Calculated properties

Crystal & Case & Functional & Remark & Areal density of N(film)–Pt(electrode) contacts [per nm²] & min. contact length (film N to electrode Pt) [Å] & ⟨d⟩ of N(film)–Pt(electrode) contacts [Å] & Areal density of In(film)–Pt(electrode) contacts [per nm²] & min. contact length (film In to electrode Pt) [Å] & ⟨d⟩ of In(film)–Pt(electrode) contacts [Å] \\
\hline
w-Al0.67Sc0.33N(0001) capacitor (Pt(111) electrodes, shorted, V = 0) & 8 cation planes thick, ordered alloy with zigzag chains of the rarer cation, fcc Pt strained to fit the film, single domain, with In in place of all the outermost cations at its top interface, polarized away from the top interface, at the interface that the polarization points away from & r2SCAN+rVV10 & not checked against measurements; an interface reacted & 14.5 & 1.97 & 2.01 & 7.2 & 3.06 & 3.13 \\